* triclinic TiZnBi2O6 (P1, #1): r2SCAN+D4 volume 15 Å³ per atom